When one Au adatom on free-standing graphene with an isolated C vacancy at a biaxial tensile strain of 2% (at its final position after adsorption) is calculated with r2SCAN+rVV10 (remark: this method missed its lab check), the distance from the sheet's mid-plane is 1.37 Å.
When single Sc atom on freestanding 1H-NbS₂ monolayer with an S divacancy formed by removing the top and bottom S atoms of one column (transition-state structure for through-plane migration across the sheet) is calculated with rev-vdW-DF2, the distance from the sheet's mid-plane is 0.84 Å, the Bader charge of Sc is 1.61 e, the Hirshfeld moment of Sc is 0.00 μB, the net spin moment is 0 μB, the shortest Sc-S distance is 2.41 Å and the shortest Sc-Nb distance is 3.02 Å.
We ran r2SCAN+rVV10 on lone Nb adatom on a suspended 1H-MoS₂ sheet, one layer thick, with a 21.8° tilt boundary of pentagons and heptagons with S-S bonds (at its final position after adsorption) (remark: this method missed its lab check) and found that its distance from the sheet's mid-plane is 0.00 Å.
We ran r2SCAN+rVV10 on one Rh atom on free-standing graphene with a six-atom hole (one ring) (where it lands) (remark: this method missed its lab check) and found that its distance from the sheet's mid-plane is 0.00 Å.
When single Sb atom on freestanding 1H-MoS₂ monolayer with an S divacancy formed by removing the top and bottom S atoms of one column (at its final position after adsorption) is calculated with r2SCAN+rVV10 (remark: this method missed its lab check), the distance from the sheet's mid-plane is 2.17 Å.
We ran r2SCAN+rVV10 on one Li atom on free-standing monolayer 1T-PtS2 with two S vacancies, one in each face and as close as they can be (at the transition state for passing through) and found that its distance from the sheet's mid-plane is 0.63 Å, its Bader charge of Li is 0.85 e, its Hirshfeld moment of Li is 0.00 μB, its net spin moment is 1 μB, its shortest Li-S distance is 2.17 Å and its shortest Li-Pt distance is 2.44 Å.
We ran r2SCAN+rVV10 on one W atom on free-standing monolayer 1H-WSe2 with a vacancy of one W and all its six Se neighbours (at its final position after adsorption) (remark: this method missed its lab check) and found that its distance from the sheet's mid-plane is 0.47 Å.
We ran rev-vdW-DF2 on lone silver adatom on suspended monolayer 1H-TaS₂ with a tantalum monovacancy (transition-state structure for through-plane migration across the sheet) and found that its distance from the sheet's mid-plane is 1.10 Å, its Bader charge of Ag is 0.29 e, its Hirshfeld moment of Ag is 0.00 μB, its net spin moment is 0 μB, its shortest Ag-S distance is 2.37 Å and its shortest Ag-Ta distance is 3.04 Å.
When single Y atom on suspended graphene with a hexavacancy (one C6 ring missing) whose 6 rim atoms are each saturated with one H (transition-state structure for through-plane migration across the sheet) is calculated with r2SCAN+rVV10, the distance from the sheet's mid-plane is 0.02 Å, the Bader charge of Y is 1.57 e, the Hirshfeld moment of Y is 0.56 μB, the net spin moment is 1 μB, the shortest Y-H distance is 2.18 Å and the shortest Y-C distance is 2.38 Å.
When lone Re adatom on a suspended 1H-MoS₂ sheet, one layer thick, with a 21.8° tilt boundary of pentagons and heptagons with Mo-Mo bonds (transition-state structure for through-plane migration across the sheet) is calculated with r2SCAN+rVV10 (remark: the saddle is unconfirmed), the distance from the sheet's mid-plane is 0.12 Å, the Bader charge of Re is 0.72 e, the Hirshfeld moment of Re is 0.05 μB, the net spin moment is 1 μB, the shortest Re-S distance is 2.43 Å and the shortest Re-Mo distance is 2.55 Å.
We ran r2SCAN+rVV10 on Li adatom on freestanding 1H-MoS₂ (monolayer, ε = 4% biaxial tension) with one S vacancy on each side, nearest to each other (transition-state structure for through-plane migration across the sheet) and found that its distance from the sheet's mid-plane is 0.00 Å, its Bader charge of Li is 0.84 e, its Hirshfeld moment of Li is 0.06 μB, its net spin moment is 1 μB, its shortest Li-Mo distance is 2.53 Å and its deformation energy of the sheet is 2.22 eV.
We ran r2SCAN+rVV10 on single Co atom on freestanding 1H-WSe₂ monolayer with two adjacent Se column vacancies (four Se atoms missing) (at its final position after adsorption) (remark: this method missed its lab check) and found that its distance from the sheet's mid-plane is 1.45 Å.
We ran r2SCAN+rVV10 on single Mn atom on freestanding 1H-WS₂ monolayer with an S divacancy formed by removing the top and bottom S atoms of one column (at its final position after adsorption) (remark: this method missed its lab check) and found that its distance from the sheet's mid-plane is 1.96 Å.
When one Ga atom on defect-free freestanding single-layer 1H-MoSe₂ (at its final position after adsorption) is calculated with r2SCAN+rVV10 (remark: this method missed its lab check), the distance from the sheet's mid-plane is 3.54 Å.
When lone platinum adatom on suspended monolayer 1H-MoS₂ with a molybdenum monovacancy (at the lowest-energy site) is calculated with r2SCAN+rVV10, the distance from the sheet's mid-plane is 0.23 Å, the Bader charge of Pt is 0.25 e, the Hirshfeld moment of Pt is 0.00 μB, the net spin moment is 0 μB, the shortest Pt-S distance is 2.32 Å and the shortest Pt-Mo distance is 2.78 Å.
We ran r2SCAN+rVV10 on one Zr atom on free-standing pristine monolayer 1T-HfS2 (at its deepest site) and found that its distance from the sheet's mid-plane is 2.50 Å, its Bader charge of Zr is 1.46 e, its Hirshfeld moment of Zr is 0.61 μB, its net spin moment is 2 μB, its shortest Zr-S distance is 2.42 Å and its shortest Zr-Hf distance is 3.22 Å.
We ran r2SCAN+rVV10 on one lead atom on a suspended hexagonal BN single layer with a four-atom nanopore centred on a missing B site, its three neighbours also missing (transition-state structure for through-plane migration across the sheet) (remark: the path didn't fully converge) and found that its distance from the sheet's mid-plane is 0.00 Å, its Bader charge of Pb is 0.18 e, its Hirshfeld moment of Pb is 0.00 μB, its net spin moment is 0 μB, its shortest Pb-B distance is 2.46 Å and its deformation energy of the sheet is 0.76 eV.
When single Ag atom on freestanding 1H-WSe₂ monolayer with an Se divacancy formed by removing the top and bottom Se atoms of one column (transition-state structure for through-plane migration across the sheet) is calculated with r2SCAN+rVV10, the distance from the sheet's mid-plane is 0.00 Å, the Bader charge of Ag is -0.24 e, the Hirshfeld moment of Ag is 0.04 μB, the net spin moment is 1 μB, the shortest Ag-W distance is 2.54 Å and the deformation energy of the sheet is 4.03 eV.
When one K atom on free-standing monolayer 1H-MoSe2 with two neighbouring empty Se columns (at the transition state for passing through) is calculated with r2SCAN+rVV10, the distance from the sheet's mid-plane is 0.23 Å, the Bader charge of K is 0.73 e, the Hirshfeld moment of K is 0.01 μB, the net spin moment is 1 μB, the shortest K-Mo distance is 2.87 Å and the shortest K-Se distance is 3.19 Å.
When free-standing monolayer 1H-MoS₂ with one Nb_Mo substitutional defect and one adsorbed Rh atom (at its final position after adsorption) is calculated with r2SCAN+rVV10 (remark: this method missed its lab check), the distance from the sheet's mid-plane is 2.81 Å.
We ran r2SCAN+rVV10 on isolated Sn atom on a suspended pristine GaSe monolayer (at its final position after adsorption) (remark: this method missed its lab check) and found that its distance from the sheet's mid-plane is 4.97 Å.
When one Ca atom on free-standing monolayer 1H-NbS2 with two S vacancies, one in each face and as close as they can be (where it lands) is calculated with rev-vdW-DF2 (remark: the same calculation in r2SCAN+rVV10 missed its lab check), the distance from the sheet's mid-plane is 2.71 Å.
We ran r2SCAN+rVV10 on one Ca atom on free-standing graphene with a divacancy whose 4 rim atoms each carry one H (where it lands) (remark: this method missed its lab check) and found that its distance from the sheet's mid-plane is 2.02 Å.
We ran r2SCAN+rVV10 on a lone Zn adatom on suspended monolayer graphene with a Stone-Wales defect (transition-state structure for through-plane migration across the sheet) and found that its distance from the sheet's mid-plane is 1.27 Å, its Bader charge of Zn is 0.85 e, its Hirshfeld moment of Zn is 0.00 μB, its net spin moment is 0 μB, its shortest Zn-C distance is 1.90 Å and its deformation energy of the sheet is 7.13 eV.
We ran r2SCAN+rVV10 on one In atom on free-standing monolayer h-BN with a single B vacancy whose 3 rim atoms are replaced by O (at the transition state for passing through) and found that its distance from the sheet's mid-plane is 0.12 Å, its Bader charge of In is 0.92 e, its Hirshfeld moment of In is 0.41 μB, its net spin moment is 1 μB, its shortest In-B distance is 2.06 Å and its shortest In-O distance is 2.11 Å.
We ran r2SCAN+rVV10 on one Ti atom on free-standing graphene with a six-atom hole (one ring) whose 6 rim atoms each carry one H (where it lands) (remark: this method missed its lab check) and found that its distance from the sheet's mid-plane is 1.73 Å.
We ran r2SCAN+rVV10 on single Co atom on freestanding 1H-MoTe₂ monolayer with an Te divacancy formed by removing the top and bottom Te atoms of one column (at its final position after adsorption) (remark: this method missed its lab check) and found that its distance from the sheet's mid-plane is 1.85 Å.
We ran r2SCAN+rVV10 on one Cr atom on free-standing monolayer h-BN with a single B vacancy, at 6% biaxial tension (at the transition state for passing through) and found that its distance from the sheet's mid-plane is 0.00 Å, its Bader charge of Cr is 1.51 e, its Hirshfeld moment of Cr is 2.86 μB, its net spin moment is 3 μB, its shortest Cr-N distance is 1.83 Å and its deformation energy of the sheet is 0.43 eV.
When single Cu atom on freestanding 1H-WSe₂ monolayer with an Se divacancy formed by removing the top and bottom Se atoms of one column (at its final position after adsorption) is calculated with r2SCAN+rVV10 (remark: this method missed its lab check), the distance from the sheet's mid-plane is 1.95 Å.
When lone Mo adatom on a suspended h-BN sheet, one layer thick, with a tetravacancy of one N and its three neighbours, its 6 edge atoms replaced by O (at its final position after adsorption) is calculated with r2SCAN+rVV10 (remark: this method missed its lab check), the distance from the sheet's mid-plane is 1.80 Å.
We ran r2SCAN+rVV10 on one Ti atom on free-standing monolayer 1H-MoS2 with two S vacancies, one in each face and as close as they can be, at 6% biaxial tension (where it lands) (remark: this method missed its lab check) and found that its distance from the sheet's mid-plane is 1.58 Å.
When Bi adatom on free-standing graphene with a hexavacancy (one six-membered ring missing) whose 6 rim atoms are replaced by O (transition-state structure for through-plane migration across the sheet) is calculated with r2SCAN+rVV10 (remark: the top is a crossing of two electronic states), the distance from the sheet's mid-plane is 0.36 Å, the Bader charge of Bi is 0.41 e, the shortest Bi-O distance is 2.85 Å and the deformation energy of the sheet is 0.05 eV.